crystal	space group	functional	longitudinal modulus, as AMSET was given it [GPa]
ZnCu2SiSe3S	Cm	strained cells' stresses (r2SCAN)	120
chalcopyrite SnMgP2	-	strained cells' stresses (r2SCAN)	102